## Langmuir–Hinshelwood step Al(CH₃CH(CH₂)CH₃)3* + RuCl₄* → Al(CH₃CH(CH₂)CH₃)3Cl* + RuCl₃* on the Al-terminated RuAl(100) slab
RPBE//rev-vdW-DF2 results
remark: this method puts whole depositions too far uphill; a bond is so stretched that an adsorbate may be little more than its pieces
ΔE_r (each adsorbed species calculated separately): -0.65 eV

## SiC (space group P63mc), Nb on Si's site at the C core of the Frank partial of vacancy type, 4H polytype, Burgers vector 1/4[0001], line along ⟨11-20⟩, fault plane (0001), lowest core structure found, one defect per 12.3 Å of line
HSE06 on r2SCAN geometries results
remark: the same calculation in r2SCAN missed its lab check in Si
binding energy to the dislocation (positive = attractive) at a Fermi level 0.74 eV above the VBM: 2.08 eV
binding energy to the dislocation (positive = attractive) at a Fermi level 2.27 eV above the VBM: 2.61 eV

## SiO2 on the polar faces of GaN, Si atom (bonded to 3 O at 1.60 to 1.66 Å and 1 N at 1.78 Å; 2.4 Å from the defect's centre; 1.1 Å into the amorphous SiO2 from the interface at the N face (000-1) of GaN) at an O vacancy (charge +2; 1.3 Å into the amorphous SiO2 from the interface at the N face (000-1) of GaN) in a stack
HSE06 ΔSCF results
remark: atoms' shifts narrowly missed their lab check; one small model of the interface; includes a wider rearrangement of the stack; the frozen core made Si's shifts 12% too large in test molecules
ΔBE(Si 2p) vs. the interior mean of defect-free amorphous SiO₂: 1.03 eV

## In-Zn-O in the amorphous phase (In:Zn at. ratio 1:1), O atom (neighbours Zn at 1.96 Å (which has 3 O), Zn at 1.98 Å (4 O), Zn at 2.17 Å (4 O), In at 2.18 Å (6 O); 2.78 Å from the defect) at interstitial H (charge -1; as H on metal; nearest metals Zn at 1.7 Å, In at 1.9 Å, Zn at 2.9 Å, Zn at 3.3 Å and Zn at 3.4 Å)
r2SCAN ΔSCF results
remark: not checked against measurements; a learned potential made the glass; usually not the lowest form at this charge; includes a lasting rearrangement of the glass; without the cell's charged background, about 0.2 eV higher per unit of positive charge
O 1s binding energy relative to the average for oxygen in the defect-free film: 0.35 eV

## adsorbate-free Mo(110), C atom (bonded to 3 H, and to 2 Mo of the surface) of intact adsorbed AlHMe2, coverage 0.89 × 10¹⁴ cm⁻²
r2SCAN ΔSCF on r2SCAN+rVV10 geometries results
remark: its lab check passed, but had no case like this; partly dissociated, with a bond stretched by over 18%; at best metastable, as a reacted form is lower
E_B(C 1s) (E_F = 0, calibrated to one experimental line): 284.06 eV

## reaction RuO(cymene)* → RuO* + cymene* on Ru(10-11), cymene: p-cymene
rev-vdW-DF2 results
remark: the barrier may be far too high, as the path may not begin at the reactant's lowest pose
length of the breaking Ru-C bond in the transition state: 2.57 Å
rigid-slab imaginary frequency at the first-order saddle point, given as a positive number: 73 cm-1
net QTAIM charge on the adsorbate in the transition state: -0.80 e
zero-point energy correction to the forward activation energy: -0.01 eV

## AlN(10-10), with one NH2 on each top Al and one H on each top N, band of the bend of NH bonded to three Al (mixed with the Mo-O stretch of O bonded to Mo; the lower in wavenumber of 2 such; one mode per cell) at the reacting site after the step N-H* + MoO2Cl2 → N-MoO2Cl* + HCl, 0.9 nm² cell
DFT-PBEsol results
remark: not checked against measurements; the product may have lower forms; rough, from few k-points
infrared intensity per cell, sum of the two in-plane polarizations: 170 km/mol

## m-hafnium(IV) oxide, osmium atom occupying a hafnium lattice site, charge -3, spin 1/2, about C1 symmetry, nucleus: O with 1 Os at 2.08 Å and 3 Hf at 2.10 to 2.22 Å, 2.08 Å from the atom with the most spin
r2SCAN on HSE06 geometries results
remark: this charge is never the stable one; in a test radical the isotropic part was over 25% off the all-electron value
¹⁷O A_iso: 0.47 MHz
anisotropic part b of the ¹⁷O hyperfine interaction (A∥ = a_iso + 2b): -2.64 MHz

## SiH₃SiHSiH₃ adsorbed on Si-terminated TaSi₂(101̄2) precovered with 15.7 F per nm², cell cross-section 1.53 nm^2
rev-vdW-DF2 results
remark: this method missed its lab check on clean surfaces; the surface itself rearranges; the layer rearranges into a lower form than its reference; an adsorbate has partly split; an adsorbed state may be short-lived; the search may have missed a lower arrangement of the layer; may include a further rebuilding of the surface
ΔΔE_ads vs. clean surface (positive = weaker binding): 1.42 eV

## amorphous indium gallium zinc oxide with an atomic ratio of In:Ga:Zn = 2:3:1, O atom (neighbours Ga at 1.83 Å (which has 4 O), Ga at 1.94 Å (5 O), Zn at 2.25 Å (5 O), In at 2.38 Å (6 O); 2.39 Å from the defect) at an O vacancy (charge +2; the missing O was bonded to 2 Ga and 1 Zn; nearest metals Zn at 1.6 Å, Ga at 2.4 Å, Ga at 2.7 Å, Zn at 3.5 Å and Ga at 3.5 Å), smeared by 1 eV, energy axis anchored to the peak position measured for ZnO
LAK with a full core hole on r2SCAN geometries results
remark: not checked against measurements; a learned potential made the glass
σ_peak (O K-edge absorption, 1st of 3 peaks): 1.03 Mb
maximum cross-section σ_max of O K-edge absorption peak 2 of 3: 0.81 Mb
O K-edge XANES intensity at the top of peak 3 of 3 (as a cross section): 0.40 Mb

## alpha-quartz SiO2 (space group P3221), Hf on Si's site next to S on O's site, in its lowest form at each charge
DD-r2SCAN results
remark: not checked against measurements
trap level E_t − E_v (0/+): 3.94 eV
pressure coefficient of ε(+1/0) − E_V: 101 meV/GPa
pressure derivative of the (+1/0) level depth below the conduction-band minimum: 28 meV/GPa

## cubic columbium carbide (space group Fm3̄m, #225), scandium diffusing by the vacancy mechanism, occupying the Nb lattice site, associated with a missing Nb atom
PBEsol on r2SCAN geometries results
remark: not checked against measurements; the ideal crystal is unstable in this method; activation energies built on it missed their lab check
migration energy for three-dimensional diffusion: 5.41 eV
maximum saddle-point energy of the dopant-moving jumps, with the lowest dopant–vacancy pair as zero: 4.56 eV